DFT results

Compound; Symmetry; System; Functional; Remark; Result
TiCl4 adsorbed on Si-terminated C54-TiSi2(111) precovered with 3.7 N(CH3)2 per nm²; -; 1.36 nm² cell; rev-vdW-DF2; -; maximum Ti–Cl bond distance in the adsorbate 2.23 Å
trigonal ditungsten carbide; P-31m, No. 162; rhodium diffusion by exchange with a vacancy, W-substitutional, in a pair with V_W, rich limits at Δμi = 0 or zero vacancy formation energy, whichever is reached first, without other compounds; optB86b-vdW on r²SCAN geometries; "the same calculation in r2SCAN missed its lab check; diffusion in real samples may be far faster"; "W-rich activation energy for diffusion via equilibrium vacancies 4.27 eV; C-rich activation energy for diffusion via equilibrium vacancies 4.19 eV"
HCOO adsorbed on the (111) face of rhodium with an existing adlayer of 1.9 acac/nm²; -; 1.57 nm² cell, acac: acetylacetonate; rev-vdW-DF2; "this method missed its lab check on clean surfaces; the clean surface's cell may differ in width"; ΔE_ads relative to the clean surface (positive = weaker adsorption) -0.10 eV
reactant complex of the gas-phase ligand exchange Mo(CH2CHCH2)Cp(CO)2 + Al(CH3)3 → Mo(CH3)Cp(CO)2 + Al(CH2CHCH2)(CH3)2; -; 2S+1 = 1; ωB97M-V//ωB97X-D3(BJ); not checked against measurements; H − H(separated reactants) at 298 K -27.7 kJ mol⁻¹
(Sc, H)-codoped ZrO2 in the antipolar Pbca structure (3.12% cation and 1.56% anion substitution, respectively); -; fully relaxed, single Zr31ScO63H SQS; r²SCAN+rVV10; not checked against measurements; energy difference from the polar Pca2_1 phase, E − E(Pca2_1) -12.6 meV per formula unit
pristine (110) face of NiAl; -; ordered monolayer of the sulfonic acid C18H38O3S (R-SO3H → RSO3* + ½ H2, R = octadecyl), areal density 3.46 nm⁻², 2-molecule supercell; rev-vdW-DF2; this kind of calculation missed its lab check; SAM thickness (uncoated surface's top atom to molecules' top atom, H atoms excluded) 16.9 Å
non-crystalline In–Ga–Zn oxide with [In]:[Ga]:[Zn] = 2:1:1; -; "O atom (of a hydroxyl; neighbours Zn at 2.00 Å (which has 4 O), In at 2.26 Å (5 O), In at 2.40 Å (5 O); H at 0.983 Å; 0.98 Å from the defect) at interstitial H (charge +1; as a hydroxyl; nearest metals Zn at 2.6 Å, In at 2.7 Å, In at 3.0 Å, In at 3.0 Å and In at 3.0 Å), spectrum broadened by 1 eV, photon energies calibrated using the experimental ZnO peak"; r²SCAN with half a core hole; "not checked against measurements; a learned potential made the glass; includes a lasting rearrangement of the glass"; "O K-edge σ_abs at peak 1 of 2 1.23 Mb; O K-edge XANES peak height (absolute cross section, 2nd of 2 peaks) 0.54 Mb"
the reaction Si2Cl6* → SiCl2SiCl3* + Cl* on Si-terminated CoSi2(111) precovered with 0.7 iPr-dad per nm²; -; 1.49 nm² cell, iPr-dad: 1,4-diisopropyl-1,4-diazabutadiene; harmonic transition-state theory on rev-vdW-DF2; "this method missed its lab check on clean surfaces' barriers; may be too fast, as any rise to the separated fragments isn't counted"; "log10(kf/s⁻¹) at 200 °C 2.7; log10(kf/s⁻¹) at 300 °C 4.3; log10(kf/s⁻¹) at 400 °C 5.4; common logarithm of the reaction probability per surface collision from the gas phase at 300 °C, layer blocking not included -6.8"